formula & case & method & remark & log10 k_HPL at 100 °C (k in cm³/molecule/s) & log10 k_HPL at 200 °C (k in cm³/molecule/s) & log10 k_HPL at 300 °C (k in cm³/molecule/s) & log10 k_HPL at 400 °C (k in cm³/molecule/s) \\
\hline
gas-phase proton-transfer reaction PtCl2(CO)2 + HCOOH → Pt(HCOO)Cl(CO)2 + HCl & - & transition-state theory with Eckart tunneling on ωB97M-V//ωB97X-D3(BJ) & this method missed its lab check on rates & -20.6 & -19.4 & -18.6 & -18.0 \\
gas-phase reaction Mo(cyclo[CH2CHCHCHCHCHCH])(CO)2 + SiF(OH)(OSiH3)2 → MoH(cyclo[CH2CHCHCHCHCHCH])(OSiF(OSiH3)2)(CO)2 & second reactant: a molecular model of a silanol beside a fluoride; surface modeled: silica & transition-state theory with Eckart tunneling on PW6B95-D3(BJ)//ωB97X-D3(BJ) & not checked against measurements; overstated, as the saddle lies below the reactants & -16.2 & -16.5 & -16.7 & -16.7 \\
gas-phase abstraction Ru(EtCp)(dmpd) + CH3 → Ru(cyclo[C(CHCH3)CHCHCHCH])(dmpd) + CH4 & dmpd: 2,4-dimethylpentadienyl & transition-state theory with Eckart tunneling on PW6B95-D3(BJ)//ωB97X-D3(BJ) & not checked against measurements & -16.8 & -16.2 & -15.7 & -15.3 \\
gas-phase reaction H2O + SiF(OSiH3)3 → HF + Si(OH)(OSiH3)3 & second reactant: a molecular model of a fluoride; surface modeled: silica & transition-state theory with Eckart tunneling on r2SCAN-D4//ωB97X-D3(BJ) & not checked against measurements & -28.2 & -25.2 & -23.2 & -21.8 \\
gas-phase silylation Pt(CH3)2(cod) + Si2H6 → Pt(SiH3)(CH3)(cod) + SiH3CH3 & cod: 1,5-cyclooctadiene & transition-state theory with Eckart tunneling on r2SCAN-D4//ωB97X-D3(BJ) & not checked against measurements & -26.8 & -24.5 & -22.9 & -21.8 \\
gas-phase proton-transfer reaction TaI5 + HCl → TaClI4 + HI & - & transition-state theory with Eckart tunneling on PBE0-D3(BJ)//ωB97X-D3(BJ) & the same calculation in ωB97M-V missed its lab check on rates & -14.5 & -14.2 & -14.0 & -13.8 \\
the gas-phase addition MoOCl4 + BH3 → MoH(BH2O)Cl4 & - & transition-state theory with Eckart tunneling on PBE0-D3(BJ)//ωB97X-D3(BJ) & not checked against measurements; one step's saddle wasn't found in DFT; may be far slower at low pressure & -13.3 & -13.2 & -13.1 & -13.0 \\
the gas-phase reaction Si(CH3)3(N(CH3)2) + SiH(OSiH3)3 → Si(CH3)3(Si(OSiH3)3) + HN(CH3)2 & second reactant: a molecular model of a hydride; surface modeled: silica & transition-state theory with Eckart tunneling on ωB97M-V//ωB97X-D3(BJ) & not checked against measurements & -42.6 & -37.0 & -33.4 & -30.8 \\
gas-phase ligand exchange Rh(MeCp)(chd) + AlH3 → RhH(chd) + AlH2(MeCp) & chd: 1,3-cyclohexadiene & transition-state theory with Eckart tunneling on PBE0-D3(BJ)//ωB97X-D3(BJ) & not checked against measurements; in ωB97M-V at 300 °C it's limited by the products' separation, so only an upper bound; one step's saddle wasn't found in DFT & -27.2 & -22.8 & -19.9 & -17.8 \\
the gas-phase protolysis Cu(hfac)(vtms) + HCl → Cu(vtms)Cl + Hhfac & Hhfac: hexafluoroacetylacetone (enol), hfac: hexafluoroacetylacetonate, vtms: vinyltrimethylsilane, SiC5H12 & transition-state theory with Eckart tunneling on r2SCAN-D4//ωB97X-D3(BJ) & the same calculation in ωB97M-V missed its lab check on rates & -14.3 & -14.3 & -14.2 & -14.1 \\
reaction of TiCl4 with Si2H6 to form Ti(SiH3)Cl3 and SiH3Cl in the gas phase & - & transition-state theory with Eckart tunneling on CCSD(T)//ωB97X-D3(BJ) & not checked against measurements; its basis overbinds saddles with such heavy atoms, so the barrier is probably too low & -39.8 & -34.3 & -30.7 & -28.2 \\
vapor-phase ligand metathesis of Si(CH3)4 with Zn(C2H5)2 giving Si(CH2CH3)(CH3)3 and Zn(C2H5)(CH3) & - & transition-state theory with Eckart tunneling on PW6B95-D3(BJ)//ωB97X-D3(BJ) & not checked against measurements & -44.3 & -38.3 & -34.3 & -31.4 \\